DFT results

amorphous indium gallium oxide with an atomic In:Ga ratio of 1:2, O atom (bonded to 1 In and 2 Ga; 3.46 Å from the defect) at interstitial H (charge +1; as a hydroxyl; nearest metals Ga at 2.4 Å, In at 2.5 Å, Ga at 2.6 Å, In at 2.7 Å and Ga at 2.8 Å); LAK on r²SCAN geometries (remark: such values missed their lab check; a learned potential made the glass); ¹⁷O quadrupolar coupling constant C_Q 2.99 MHz
amorphous InGaZnO4 (cooled at 270 K/ps), O atom (bonded to 1 In, 1 Ga and 1 Zn; 2.72 Å from the defect) at an O vacancy (charge +2; the missing O was bonded to 2 In and 2 Zn; nearest metals In at 2.4 Å, Zn at 2.4 Å, In at 2.4 Å, Zn at 2.5 Å and Zn at 3.2 Å); HSE06 on r²SCAN geometries (remark: such values missed their lab check; a learned potential made the glass); ¹⁷O quadrupolar coupling constant C_Q 4.87 MHz
amorphous In-Ga-Zn-O (In:Ga:Zn = 5:1:3), O atom (bonded to 3 In and 1 Zn; 2.56 Å from the defect) (the higher in coupling of 2 such) at interstitial H (charge -1; as H on metal; nearest metals In at 1.9 Å, In at 1.9 Å, In at 2.5 Å, In at 2.8 Å and Zn at 3.3 Å); LAK on r²SCAN geometries (remark: such values missed their lab check; a learned potential made the glass; usually not the lowest form at this charge); ¹⁷O quadrupolar coupling constant C_Q 4.25 MHz
amorphous In-Ga-Zn oxide (In:Ga:Zn = 2:3:1), O atom (bonded to 1 In and 2 Ga at 1.82 to 2.14 Å), defect-free, quenched sample 2; r²SCAN (remark: such values missed their lab check; a learned potential made the glass); ¹⁷O quadrupolar coupling constant C_Q 3.29 MHz; η (EFG) 0.46
amorphous In-Ga oxide (In:Ga = 3:1), O atom (bonded to 3 In; 3.47 Å from the defect) at an O vacancy (charge +2; the missing O was bonded to 2 In and 1 Ga; nearest metals In at 2.5 Å, In at 2.6 Å, Ga at 2.9 Å, Ga at 3.1 Å and In at 3.5 Å); HSE06 on r²SCAN geometries (remark: such values missed their lab check; a learned potential made the glass); ¹⁷O quadrupolar coupling constant C_Q 5.97 MHz
amorphous In-Zn oxide (In:Zn = 1:3), O atom (bonded to 4 Zn at 1.93 to 2.04 Å), defect-free, quenched sample 2; r²SCAN with semicore states (remark: such values missed their lab check; a learned potential made the glass); ¹⁷O quadrupolar coupling constant C_Q -1.99 MHz
amorphous gallium zinc oxide with an atomic Ga:Zn ratio of 1:2, O atom (bonded to 1 Ga and 3 Zn at 1.87 to 2.05 Å), pristine, quenched model 1; r²SCAN with semicore states (remark: such values missed their lab check; a learned potential made the glass); ¹⁷O quadrupolar coupling constant C_Q -3.07 MHz
amorphous In-Ga-Zn-O (In:Ga:Zn = 2:1:1), O atom (bonded to 1 In, 1 Ga and 1 Zn; to 2 In and 1 Ga without the defect; 2.13 Å from the defect) at an O vacancy (charge +2; the missing O was bonded to 2 Ga and 1 Zn; nearest metals Zn at 2.0 Å, Ga at 2.2 Å, Ga at 2.3 Å, Ga at 2.5 Å and Ga at 3.3 Å); r²SCAN (remark: such values missed their lab check; a learned potential made the glass); ¹⁷O quadrupolar coupling constant C_Q 3.67 MHz; η (EFG) 0.35
amorphous In-Ga-Zn-O (In:Ga:Zn = 1:3:2), O atom (bonded to 3 Ga and 1 Zn at 1.92 to 2.16 Å), pristine, quenched model 5; r²SCAN (remark: such values missed their lab check; a learned potential made the glass); ¹⁷O quadrupolar coupling constant C_Q 2.90 MHz; η (EFG) 0.26
a-In₂O₃, O atom (bonded to 3 In at 2.08 to 2.19 Å), pristine, quenched model 3; r²SCAN with semicore states (remark: such values missed their lab check; a learned potential made the glass); ¹⁷O quadrupolar coupling constant C_Q 4.23 MHz
amorphous In-Ga-Zn-O (In:Ga:Zn = 4:2:3), O atom (bonded to 2 In and 2 Zn at 1.98 to 2.27 Å), pristine, quenched model 6; r²SCAN (remark: such values missed their lab check; a learned potential made the glass); ¹⁷O quadrupolar coupling constant C_Q -2.49 MHz; η (EFG) 0.18
amorphous In-Ga-Zn oxide (In:Ga:Zn = 1:2:1), O atom (bonded to 1 In and 2 Zn; 3.04 Å from the defect) at an O vacancy (charge +2; the missing O was bonded to 1 Ga and 3 Zn; nearest metals Zn at 2.2 Å, Zn at 2.4 Å, Ga at 2.7 Å, Zn at 2.9 Å and In at 3.5 Å); r²SCAN (remark: such values missed their lab check; a learned potential made the glass); ¹⁷O quadrupolar coupling constant C_Q 4.30 MHz; η (EFG) 0.19
amorphous indium gallium oxide with an atomic In:Ga ratio of 1:1, O atom (bonded to 4 In; 2.83 Å from the defect) at interstitial H (charge -1; as a hydroxyl; nearest metals In at 2.4 Å, In at 2.5 Å, Ga at 2.8 Å, In at 2.9 Å and In at 3.0 Å); r²SCAN (remark: such values missed their lab check; a learned potential made the glass; it may ionize in a larger cell; metals trap two of the electrons, and in HSE06 such forms are almost never as stable as charge +1; includes a lasting rearrangement of the glass); ¹⁷O quadrupolar coupling constant C_Q 1.75 MHz; η (EFG) 0.62
amorphous In-Ga-Zn oxide (In:Ga:Zn = 2:1:2), O atom (bonded to 2 In, 1 Ga and 1 Zn; 2.99 Å from the defect) at an O vacancy holding one H (charge +1; as H on metal; the missing O was bonded to 3 In and 1 Ga; nearest metals Ga at 1.8 Å, In at 2.4 Å, In at 2.5 Å, In at 2.5 Å and Ga at 3.6 Å); LAK on r²SCAN geometries (remark: such values missed their lab check; a learned potential made the glass); ¹⁷O quadrupolar coupling constant C_Q -3.35 MHz
amorphous In-Ga-Zn oxide (In:Ga:Zn = 3:2:1), O atom (bonded to 4 In; 3.91 Å from the defect) at an O vacancy (charge 0; the missing O was bonded to 2 In and 2 Ga; nearest metals In at 2.1 Å, In at 2.1 Å, Ga at 2.1 Å, Ga at 2.4 Å and In at 3.5 Å); r²SCAN (remark: such values missed their lab check; a learned potential made the glass); ¹⁷O quadrupolar coupling constant C_Q 1.98 MHz; η (EFG) 0.61
amorphous In-Ga-Zn-O (In:Ga:Zn = 10:1:1), O atom (bonded to 4 In; 2.79 Å from the defect) at interstitial H (charge -1; as H on metal; nearest metals In at 1.9 Å, In at 2.2 Å, In at 2.6 Å, In at 3.2 Å and In at 3.3 Å); LAK on r²SCAN geometries (remark: such values missed their lab check; a learned potential made the glass; usually not the lowest form at this charge); ¹⁷O quadrupolar coupling constant C_Q 2.06 MHz
amorphous Ga-Zn oxide (Ga:Zn = 1:5), O atom (bonded to 1 Ga and 2 Zn; to 1 Ga and 3 Zn without the defect; 3.70 Å from the defect) at an O vacancy (charge +2; the missing O was bonded to 1 Ga and 2 Zn; nearest metals Zn at 2.0 Å, Ga at 2.0 Å, Zn at 2.5 Å, Zn at 3.2 Å and Ga at 3.2 Å); HSE06 on r²SCAN geometries (remark: such values missed their lab check; a learned potential made the glass); ¹⁷O quadrupolar coupling constant C_Q 4.55 MHz
amorphous In-Zn oxide (In:Zn = 5:1), O atom (bonded to 4 In; 2.67 Å from the defect) at an O vacancy holding one H (charge +1; as H on metal; the missing O was bonded to 3 In and 1 Zn; nearest metals In at 2.0 Å, Zn at 2.5 Å, In at 2.6 Å, In at 2.8 Å and In at 3.0 Å); LAK on r²SCAN geometries (remark: such values missed their lab check; a learned potential made the glass); ¹⁷O quadrupolar coupling constant C_Q -2.27 MHz
amorphous indium zinc oxide with an atomic In:Zn ratio of 1:5, O atom (bonded to 4 Zn; 2.97 Å from the defect) at an O vacancy holding one H (charge -1; as H on metal; the missing O was bonded to 4 Zn; nearest metals Zn at 1.8 Å, Zn at 1.9 Å, Zn at 2.4 Å, Zn at 2.6 Å and Zn at 3.2 Å); LAK on r²SCAN geometries (remark: such values missed their lab check; a learned potential made the glass; it may ionize in a larger cell; metals trap two of the electrons, and in HSE06 such forms are almost never as stable as charge +1; the sign means little, as η is near 1); ¹⁷O quadrupolar coupling constant C_Q 2.09 MHz
amorphous In-Ga-Zn oxide (In:Ga:Zn = 1:1:4), O atom (bonded to 4 Zn; 3.19 Å from the defect) at an O vacancy (charge 0; the missing O was bonded to 2 Ga and 1 Zn; nearest metals Ga at 1.4 Å, Ga at 1.6 Å, Zn at 1.7 Å, Ga at 3.1 Å and Ga at 3.5 Å); HSE06 on r²SCAN geometries (remark: such values missed their lab check; a learned potential made the glass); ¹⁷O quadrupolar coupling constant C_Q -2.35 MHz
amorphous In-Ga-Zn-O (In:Ga:Zn = 2:1:3), O atom (bonded to 1 In, 1 Ga and 1 Zn; 2.63 Å from the defect) at an O vacancy holding one H (charge +1; as H on metal; the missing O was bonded to 1 In, 2 Ga and 1 Zn; nearest metals Ga at 1.8 Å, Zn at 2.0 Å, Ga at 2.3 Å, In at 2.6 Å and In at 3.3 Å); r²SCAN (remark: such values missed their lab check; a learned potential made the glass; the sign means little, as η is near 1); ¹⁷O quadrupolar coupling constant C_Q 4.84 MHz; η (EFG) 0.99
amorphous In-Ga-Zn oxide (In:Ga:Zn = 5:1:6), O atom (bonded to 2 In and 1 Ga; 3.07 Å from the defect) at an O vacancy holding one H (charge -1; as H on metal; the missing O was bonded to 4 In; nearest metals In at 1.7 Å, In at 2.2 Å, In at 2.3 Å, In at 2.6 Å and In at 3.7 Å); LAK on r²SCAN geometries (remark: such values missed their lab check; a learned potential made the glass; it may ionize in a larger cell; metals trap two of the electrons, and in HSE06 such forms are almost never as stable as charge +1); ¹⁷O quadrupolar coupling constant C_Q 2.37 MHz
amorphous In-Ga-Zn oxide (In:Ga:Zn = 3:1:1), O atom (bonded to 4 In; 2.67 Å from the defect) at an O vacancy holding one H (charge +1; as H on metal; the missing O was bonded to 1 In and 3 Zn; nearest metals In at 2.0 Å, Zn at 2.1 Å, Zn at 2.2 Å, Zn at 2.7 Å and Zn at 3.2 Å); r²SCAN (remark: such values missed their lab check; a learned potential made the glass); ¹⁷O quadrupolar coupling constant C_Q 3.03 MHz; η (EFG) 0.74
amorphous In-Ga-Zn-O (In:Ga:Zn = 3:1:2), O atom (bonded to 1 Ga and 2 Zn at 1.84 to 2.00 Å), pristine, quenched model 7; HSE06 on r²SCAN geometries (remark: such values missed their lab check; a learned potential made the glass); ¹⁷O quadrupolar coupling constant C_Q 4.17 MHz